DFT results

crystal, symmetry, case, method, remark, result
RhCuAl2, Cmme, -, hybrid DFT (HSE06), -, electronic density of states near the Fermi level (within about 0.4 eV) 0.074 states/eV per atom
FePdNi2N, P4/mmm, -, DFT (PBEsol), -, electronic density of states near the Fermi level (within about 0.4 eV) 0.985 states/eV per atom; spin polarization around the Fermi energy -41.64 %; max. atomic spin moment ms 2.554 μ_B
LaCuAlSi2, I-4m2, "neutral Al vacancy, 25-atom cell", hybrid DFT (HSE06), -, electronic density of states near the Fermi level (within about 0.4 eV) 0.362 states/eV per atom
CoNi2AgAl4, P4/mmm, "neutral Ni on the Ag site, 32 atoms/cell", DFT (r2SCAN), -, electronic density of states near the Fermi level (within about 0.4 eV) 0.337 states/eV per atom; spin polarization around the Fermi energy -12.04 %; max. atomic spin moment ms 1.154 μ_B
Co5NiCu2, Pmm2, "Mn at the Co position (next to 8 Co and 4 Cu), 1 in every 20 substituted", HISS, -, electronic density of states near the Fermi level (within about 0.4 eV) 0.243 states/eV per atom; spin polarization around the Fermi energy -12.61 %; total magnetization of the cell 42.76 μ_B; max. atomic spin moment ms 3.861 μ_B
Sr4FeCo3N8, Cm, -, DFT (r2SCAN), -, electronic density of states near the Fermi level (within about 0.4 eV) 0.585 states/eV per atom; formation energy referenced to the Cmce phases of SrFeN2 and SrCoN2 -4.683 meV atom⁻¹
Fe2Ni7, P-31m, "Co substituting for Ni (next to 6 Fe and 6 Ni), 1 in 21", hybrid DFT (HSE06), "doubtful: the cells may be in different spin or electronic states, so their differences needn't come from the stated change", electronic density of states near the Fermi level (within about 0.4 eV) 0.323 states/eV per atom; spin polarization around the Fermi energy -37.91 %; total magnetization of the cell 38.36 μ_B; max. atomic spin moment ms 3.381 μ_B
disilicon carbide, P2/m, -, DFT (r2SCAN), -, electronic density of states near the Fermi level (within about 0.4 eV) 0.106 states/eV per atom
BaPdAg, P-6m2, "Cd at the Ag position, 1 in every 12 substituted", hybrid DFT (HSE06), -, electronic density of states near the Fermi level (within about 0.4 eV) 0.314 states/eV per atom
VCo8, I4/mmm, "neutral interstitial H, 27 atoms/cell", DFT (r2SCAN), doubtful, electronic density of states near the Fermi level (within about 0.4 eV) 0.810 states/eV per atom; spin polarization around the Fermi energy -58.70 %; total magnetization of the cell 35.29 μ_B; max. atomic spin moment ms 1.784 μ_B
enargite Cu3AsS4, -, -, DFT (r2SCAN), -, electronic density of states near the Fermi level (within about 0.4 eV) 0.146 states/eV per atom
Ni3In, Pm-3m, "Mn at the Ni position, 16.7% Mn doping", rev-vdW-DF2, -, electronic density of states near the Fermi level (within about 0.4 eV) 0.780 states/eV per atom; spin polarization around the Fermi energy -34.36 %; total magnetization of the cell 4.894 μ_B; max. atomic spin moment ms 3.549 μ_B
Zr10In3Bi3, P-62m, "neutral missing Zr atom (8-fold site), 32 atoms/cell", DFT (PBEsol), -, electronic density of states near the Fermi level (within about 0.4 eV) 0.769 states/eV per atom
alpha-NbPd3, -, "Na at the Pd position (site 1 of 2), 1 in every 27 substituted", DFT (PBEsol), -, electronic density of states near the Fermi level (within about 0.4 eV) 0.513 states/eV per atom
HfCuGaAl, Pmmm, -, DFT (r2SCAN), -, electronic density of states near the Fermi level (within about 0.4 eV) 0.332 states/eV per atom
Hf2VIn, P4/mmm, "Sn at the vanadium position, 1 in every 8 substituted", DFT (r2SCAN), -, electronic density of states near the Fermi level (within about 0.4 eV) 0.594 states/eV per atom; spin polarization around the Fermi energy -48.91 %; total magnetization of the cell 9.675 μ_B; max. atomic spin moment ms 2.021 μ_B
Cr3Pt5, Cmmm, -, DFT (r2SCAN), -, electronic density of states near the Fermi level (within about 0.4 eV) 0.933 states/eV per atom; spin polarization around the Fermi energy 69.71 %; arithmetic mean of the Voigt and Reuss shear moduli 79.01 GPa; Young's modulus (Voigt–Reuss–Hill average) 210.5 GPa; max. atomic spin moment ms 3.306 μ_B; Hill-averaged Poisson ratio 0.332
V2PtSi2, P4/mbm, -, DFT (r2SCAN), -, electronic density of states near the Fermi level (within about 0.4 eV) 0.693 states/eV per atom
Ti2Si3Nb2C7, Cm, "Ta at the Nb position (site 2 of 2), 1 in every 6 substituted", r²SCAN+SOC, -, electronic density of states near the Fermi level (within about 0.4 eV) 0.268 states/eV per atom
Sc5HfAg4, P4/mmm, -, BEEF-vdW, -, electronic density of states near the Fermi level (within about 0.4 eV) 1.167 states/eV per atom
Zr3Ta5C8, Cm, -, HISS, -, electronic density of states near the Fermi level (within about 0.4 eV) 0.208 states/eV per atom
RbMnAs, P4/nmm, "neutral Mn-on-As antisite, 24-atom cell", DFT (LDA), doubtful: this method may have relaxed the cell to another structure than the given one, electronic density of states near the Fermi level (within about 0.4 eV) 0.658 states/eV per atom; spin polarization around the Fermi energy 1.43 %; total magnetization of the cell 3.142 μ_B; max. atomic spin moment ms 3.651 μ_B
Sc3NiGa2Al3, P31m, -, mBEEF, -, electronic density of states near the Fermi level (within about 0.4 eV) 0.310 states/eV per atom
Sc3Pd2In3, P-62m, -, vdW-DF2, -, electronic density of states near the Fermi level (within about 0.4 eV) 0.627 states/eV per atom